ordered Ge0.5Sn0.5 (No. 53), on the lattice of SiSn by r2SCAN => ⟨d_NN⟩ 2.509 Å, mean Ge-site bond distance (CN = 4) 2.490 Å
Al2 In3 P1 Sb4 (No. 160), +3% biaxial strain in the (0001) plane, other dimensions held by r2SCAN => ⟨d_NN⟩ 2.690 Å, smallest first-neighbour distance of phosphorus 2.379 Å, longest P–neighbour distance in the first coordination sphere 2.738 Å
C4 V3 Zr1 (No. 25), on the lattice of TiV3C4 by r2SCAN => ⟨d_NN⟩ 1.928 Å, mean Zr-site bond distance (CN = 4) 2.152 Å
Cd3 S2 Te4 Zn3 (No. 8), +1.5% biaxial strain in the (001) plane, other dimensions held by HSE06 => ⟨d_NN⟩ 2.574 Å, smallest first-neighbour distance of sulfur 2.392 Å, longest S–neighbour distance in the first coordination sphere 2.690 Å